Zn₃TeO₆ in R3, rhombohedral | r2SCANh | enthalpy of formation: -1.46 eV atom⁻¹
Cr2AuC in P63/mmc | r2SCAN | enthalpy of formation: 0.02 eV atom⁻¹
Li₂CaNiO₃ in R3m, rhombohedral | r2SCAN | enthalpy of formation: -2.06 eV atom⁻¹
Fe₅Co₂ in R3̄m, rhombohedral | r2SCAN | enthalpy of formation: -0.15 eV atom⁻¹
Ba2V3(PF6)F18 in R32 | HSE06 | enthalpy of formation: -3.08 eV atom⁻¹
YZrIrO₆ in P2/c, monoclinic | r2SCAN | enthalpy of formation: -2.60 eV atom⁻¹
SiTeO5 in Fddd | r2SCAN+rVV10 | enthalpy of formation: -1.78 eV atom⁻¹
Hf₂W₃Tc₂Zn in P4/mmm, tetragonal | r2SCAN | enthalpy of formation: -0.22 eV atom⁻¹
PtTi₂O₆ in Cmmm, orthorhombic | r2SCAN | enthalpy of formation: -2.41 eV atom⁻¹
chalcopyrite-type AgFeS₂ | r2SCAN | enthalpy of formation: -0.44 eV atom⁻¹
AgBi₂SbO₆ in P1̄, triclinic | r2SCAN+rVV10 | enthalpy of formation: -1.30 eV atom⁻¹
InWN₃ in Pnma, orthorhombic | r2SCAN | enthalpy of formation: -0.25 eV atom⁻¹
SrPtAs₂O₅ in C2/c, monoclinic | r2SCAN+rVV10 | enthalpy of formation: -1.78 eV atom⁻¹
Ti2MnIr in P4/mmm | r2SCAN | enthalpy of formation: -0.67 eV atom⁻¹
KTl8ScTe6 in I4/m | r2SCAN+rVV10 | enthalpy of formation: -0.62 eV atom⁻¹
Pt9Si in P4/m | r2SCAN | enthalpy of formation: -0.14 eV atom⁻¹
MoCu₃ in P4/mmm, tetragonal | r2SCAN | enthalpy of formation: 0.13 eV atom⁻¹
BaGeO₂ in P1̄, triclinic | r2SCAN | enthalpy of formation: -2.29 eV atom⁻¹
Rb8PbGe3S12 in Cm | r2SCAN+rVV10 | enthalpy of formation: -1.06 eV atom⁻¹
BeMn₃O₄ in Pmn2₁, orthorhombic | r2SCAN+U | enthalpy of formation: -2.20 eV atom⁻¹
Sr₂Al₂O₅ in Pbca, orthorhombic | r2SCAN | enthalpy of formation: -3.24 eV atom⁻¹
C₂NF₃ in R3m, rhombohedral | HSE06+D3 | enthalpy of formation: -0.90 eV atom⁻¹
MgCdSb2 in P42/mmc | r2SCAN+rVV10 | enthalpy of formation: -0.08 eV atom⁻¹
CrFe₃As₃ in Cmcm, orthorhombic | r2SCAN+rVV10 | enthalpy of formation: -0.08 eV atom⁻¹